| formula | symmetry | method | energy of the NH₃ dissociation transition state, optimised and evaluated with a machine-learned interatomic potential [eV] | non-dissociative NH₃ adsorption energy for structures optimised and evaluated with a machine-learning interatomic potential [eV] | E_ads(dissociated NH₃, adjacent fragments, MLIP//MLIP) [eV] |
|---|---|---|---|---|---|
| tetragonal YCoC(101) surface | P4₂/mmc | PET-MAD | -0.48 | -1.14 | -1.89 |
| hexagonal GdCu₅(10-10) surface | P6/mmm | PET-MAD | -0.28 | -1.03 | -2.04 |
| ThCr2Si2-type ScCo₂Si₂(001) surface | - | PET-MAD | -0.15 | -1.04 | -1.00 |